At the r2SCAN level, RhIrPt (I4mm) shows a largest atomic moment of 0.89 μB, a magnetisation of 0.15 T, a size of the spin polarisation at Fermi level of 3 % and a lead of parallel spins over the best other order of 6 meV per magnetic atom. According to PBE, Sc₆NiSnTe (P-6) has a largest atomic moment of 0.05 μB, a magnetisation of 0.03 T, a size of the spin polarisation at Fermi level of 10 % and a lead of parallel spins over the best other order of 0.0 meV per magnetic atom.